Task: estimate the rev-vdW-DF2 result for CH3C(CH3)CH3 adsorbed on Si-terminated tetragonal WSi2(112) precovered with 7.2 N per nm² (1.24 nm² cell) (remark: the surface itself rearranges).
Answer: shortest bond from adsorbate C to surface Si 1.91 Å and longest C-C bond length within the adsorbate 1.54 Å

Q: What does rev-vdW-DF2 give for CH₂NCH adsorbed on an IrSi(011) slab (axes b < a < c), Si-terminated and precovered with 7.6 Si per nm² (1.57 nm² surface supercell)?
A: The shortest bond from adsorbate C to surface Si is 1.97 Å, the shortest bond from adsorbate N to surface Si is 1.90 Å, the longest C-H bond length within the adsorbate is 1.10 Å and the longest C-N bond length within the adsorbate is 1.45 Å.

Q: What does rev-vdW-DF2 give for C₂H₄/NiSi₂(111) (Si-terminated, Si precoverage 15.6 nm⁻²) (1.15 nm² surface supercell) (remark: the surface itself rearranges; the layer rearranges into a lower form than its reference)?
A: The shortest bond from adsorbate C to surface Si is 1.93 Å, the C-H bond length within the adsorbate is 1.10 Å and the C-C bond length within the adsorbate is 1.56 Å.

Q: What does rev-vdW-DF2 give for CHCHC adsorbed on Ni-terminated δ-Ni2Si(100) (axes b < a < c) precovered with 15.3 Si per nm² (1.05 nm² cell)?
A: The shortest bond from adsorbate C to surface Si is 1.85 Å, the longest C-C bond length within the adsorbate is 1.47 Å and the C-H bond length within the adsorbate is 1.10 Å.

Task: estimate the rev-vdW-DF2 result for CHC(CH)N on the mixed cobalt/silicon-terminated CoSi₂ (110) surface.
Answer: shortest bond from adsorbate C to surface Si 1.87 Å, shortest bond from adsorbate C to surface Co 2.03 Å, shortest bond from adsorbate N to surface Si 1.83 Å, C-H bond length within the adsorbate 1.10 Å, C-C bond length within the adsorbate 1.49 Å and C-N bond length within the adsorbate 1.33 Å

Task: estimate the rev-vdW-DF2 result for COH adsorbed on Si-terminated ZrSi2(021) (axes c < a < b).
Answer: shortest bond from adsorbate C to surface Si 1.90 Å, shortest bond from adsorbate C to surface Zr 2.59 Å, C-O bond length within the adsorbate 1.42 Å and O-H bond length within the adsorbate 0.98 Å

Q: What does rev-vdW-DF2 give for CH₂ adsorbed on the CH₃-precovered, Si-terminated C54-TiSi₂(111) surface (10.3 CH₃/nm²) (1.36 nm² surface supercell) (remark: the surface itself rearranges; the layer rearranges into a higher form than its reference, and a lower one may exist; an adsorbed state may be short-lived; the layer has a lower arrangement that the search missed; may include a further rebuilding of the surface)?
A: The shortest bond from adsorbate C to surface Si is 1.93 Å, the shortest bond from adsorbate C to surface Ti is 2.19 Å, the shortest bond from adsorbate H to surface Ti is 2.01 Å and the longest C-H bond length within the adsorbate is 1.13 Å.

Q: What does r²SCAN+rVV10 give for aniline adsorbed on bare Si(111), with adatoms and rest atoms (2×2) (molecular adsorption, coverage 0.65 nm⁻²)?
A: The shortest bond from adsorbate C to surface Si is 2.01 Å, the largest change in C-C bond length on adsorption is 0.101 Å and the largest change in C-H bond length on adsorption is 0.013 Å.